Simulation summary

## LaCuGa [#157], neutral H interstitial defect (H(i)), 27 atoms/cell
r2SCAN+SOC results
density of states N(E) averaged over approximately E_F ± 0.4 eV: 0.501 states/eV per atom

## ScTaC2 [#59], B dopant on a C site (B(C)) (next to 2 Sc and 4 Ta), 25% B doping
DFT (PBEsol) results
density of states N(E) averaged over approximately E_F ± 0.4 eV: 0.276 states/eV per atom

## HfPt9Zn2 [#123], Au dopant on a Pt site (Au(Pt)) (site 3 of 4), 1 in every 18 substituted
HSE06 hybrid DFT results
density of states N(E) averaged over approximately E_F ± 0.4 eV: 0.500 states/eV per atom

## RhCu4 [I4/m]
r2SCAN meta-GGA results
density of states N(E) averaged over approximately E_F ± 0.4 eV: 0.585 states/eV per atom

## TaWSe2Te2 [#156], neutral Te vacancy defect (Vac(Te)) (site 3 of 4), 36 atoms/cell
r2SCAN meta-GGA results
density of states N(E) averaged over approximately E_F ± 0.4 eV: 0.399 states/eV per atom

## A15 V3Ge [Pm-3n]
TM results
density of states N(E) averaged over approximately E_F ± 0.4 eV: 1.252 states/eV per atom

## Ta4Rh3 [#191], neutral N interstitial defect (N(i)), 28 atoms/cell
DFT (PBEsol) results
remark: doubtful: the average over energy may be far from the value at the Fermi level itself, and can even change the other way
density of states N(E) averaged over approximately E_F ± 0.4 eV: 0.658 states/eV per atom

## HfRh6Sb [#123], neutral C interstitial defect (C(i)), 32 atoms/cell
DFT-LDA results
density of states N(E) averaged over approximately E_F ± 0.4 eV: 0.704 states/eV per atom

## Cu3AsS4 [#215], Cd dopant on an As site (Cd(As)), 1 in every 4 substituted
OFR2 results
density of states N(E) averaged over approximately E_F ± 0.4 eV: 0.471 states/eV per atom

## LaYP2 [#123], neutral P vacancy defect (Vac(P)) (next to 2 La and 4 Y), 32 atoms/cell
DFT (PBEsol) results
density of states N(E) averaged over approximately E_F ± 0.4 eV: 0.276 states/eV per atom

## Yb2Pd2In [#127], Pb dopant on an In site (Pb(In)), 1 in every 6 substituted
DFT-LDA results
remark: doubtful: the average over energy may be far from the value at the Fermi level itself, and can even change the other way
density of states N(E) averaged over approximately E_F ± 0.4 eV: 4.304 states/eV per atom

## ZrFeNiSi2 [#119]
r2SCAN-L results
density of states N(E) averaged over approximately E_F ± 0.4 eV: 0.608 states/eV per atom

## MoVS3Se [Pmm2], P substituting for S (site 2 of 3), 1 in 12
optB86b-vdW results
density of states N(E) averaged over approximately E_F ± 0.4 eV: 0.450 states/eV per atom

## Cu2GeSe3 [#8], Mn dopant on a Ge site (Mn(Ge)), 1 in every 5 substituted
DFT (PBEsol) results
density of states N(E) averaged over approximately E_F ± 0.4 eV: 0.283 states/eV per atom
spin polarisation of the electronic states near the Fermi level: 20.49 %
M_tot per cell: 3.576 μ_B
largest local magnetic moment (spin contribution): 3.627 μ_B

## Cu4Zn3 [#139], Ga dopant on a Zn site (Ga(Zn)) (next to 6 Cu and 8 Zn), 1 in every 15 substituted
SG4 results
density of states N(E) averaged over approximately E_F ± 0.4 eV: 0.257 states/eV per atom

## MoRu6Al5 [#71], Ir dopant on a Ru site (Ir(Ru)) (next to 7 Al and 1 Mo), 1 in every 12 substituted
DFT (PBEsol) results
remark: doubtful: it relaxed to a cell whose proportions differ from the given one's by over 8%
density of states N(E) averaged over approximately E_F ± 0.4 eV: 0.467 states/eV per atom

## YCoIn5 [#123], neutral Co vacancy defect (Vac(Co)), 28 atoms/cell
r2SCAN meta-GGA results
density of states N(E) averaged over approximately E_F ± 0.4 eV: 0.416 states/eV per atom

## infinite-layer CaCuO2
SCAN+rVV10 results
density of states N(E) averaged over approximately E_F ± 0.4 eV: 0.171 states/eV per atom

## ScTiIrNi [#216], Co dopant on a Ni site (Co(Ni)), 1 in every 8 substituted
DFT (PBEsol) results
density of states N(E) averaged over approximately E_F ± 0.4 eV: 0.860 states/eV per atom
spin polarisation of the electronic states near the Fermi level: 1.05 %
largest local magnetic moment (spin contribution): 0.808 μ_B

## PdPtS4 [#43]
HSE06 hybrid DFT results
density of states N(E) averaged over approximately E_F ± 0.4 eV: 0.355 states/eV per atom

## Y5Ir2Ga [#69], Hf dopant on an Y site (Hf(Y)) (3-fold site), 1 in every 20 substituted
SOGGA results
density of states N(E) averaged over approximately E_F ± 0.4 eV: 0.948 states/eV per atom

## In2Al [#15], Ga dopant on an Al site (Ga(Al)), 1 in every 8 substituted
DFT (PBEsol) results
density of states N(E) averaged over approximately E_F ± 0.4 eV: 0.407 states/eV per atom

## gamma-MoC, Al dopant on a Mo site (Al(Mo)), 1 in every 18 substituted
rev-vdW-DF2 results
density of states N(E) averaged over approximately E_F ± 0.4 eV: 0.327 states/eV per atom

## TiMo7 [#123], neutral Mo antisite on the Ti site (Mo(Ti)), 32 atoms/cell
r2SCAN meta-GGA results
density of states N(E) averaged over approximately E_F ± 0.4 eV: 0.500 states/eV per atom

## Rh4Ge3Si [#6]
optB88-vdW results
density of states N(E) averaged over approximately E_F ± 0.4 eV: 0.449 states/eV per atom

## Li3LaNb4O12 [#204], Zr dopant on a Nb site (Zr(Nb)), 1 in every 8 substituted
vdW-DF-C09 results
density of states N(E) averaged over approximately E_F ± 0.4 eV: 0.178 states/eV per atom

## Fe6Pt2PdNi [#99], Ru dopant on a Fe site (Ru(Fe)) (site 1 of 6), 8.33% Ru doping
r2SCAN meta-GGA results
density of states N(E) averaged over approximately E_F ± 0.4 eV: 0.721 states/eV per atom
spin polarisation of the electronic states near the Fermi level: -51.83 %
M_tot per cell: 39.02 μ_B
largest local magnetic moment (spin contribution): 3.306 μ_B

## Nb2WMoSe8 [#1]
r2SCAN meta-GGA results
density of states N(E) averaged over approximately E_F ± 0.4 eV: 0.481 states/eV per atom

## Sc2Pd3Al [P-3m1]
HSE06 hybrid DFT results
density of states N(E) averaged over approximately E_F ± 0.4 eV: 0.428 states/eV per atom

## Nb2VAu [#123], Ta dopant on a Nb site (Ta(Nb)), 6.25% Ta doping
r2SCAN meta-GGA results
density of states N(E) averaged over approximately E_F ± 0.4 eV: 0.907 states/eV per atom

## Ti6Pt7Al16 [#225]
HSE06 hybrid DFT results
density of states N(E) averaged over approximately E_F ± 0.4 eV: 0.229 states/eV per atom

## Au5AgGa [P4/mmm], Li substituting for Ga, 1 in 4
HSE06 hybrid DFT results
density of states N(E) averaged over approximately E_F ± 0.4 eV: 0.253 states/eV per atom